Calculated properties

r²SCAN run on zinc blende GaN with Gd on 4.17% of the cation sites, stress-free, one quasi-random Ga46Gd2N48 cell (remark: not checked against measurements) finished: a lattice parameter = 4.533 Å
ωB97X-D3(BJ) run on bimolecular gas-phase addition step N2H4 + MoOF4 → Mo(NH2NH)(OH)F4 finished: Hirshfeld charge q_Mo in reactant 1 = 1.13 e, d(H–N) of the reacting bond in the second reactant = 1.02 Å, H–N Mayer bond order in the second reactant (reacting bond) = 0.99